DFT results

N2 adsorbed on silanol-terminated α-cristobalite SiO2(101), 4.9 single (non-geminal) silanols per nm², molecular adsorbate, areal density 0.61 nm⁻² / ωB97M-V//r2SCAN+rVV10 (remark: the same calculation in r2SCAN+rVV10 missed its lab check) / binding energy to the surface (negative if bound) -0.17 eV
RuOF4 adsorbed on the Ru(0001) surface / rev-vdW-DF2 (remark: this method missed its lab check) / ΔE_ads (negative for stable adsorption) -4.61 eV / formation energy taking Ru(s), HF(g), H2O(g) and H2(g) as the reference states 0.11 eV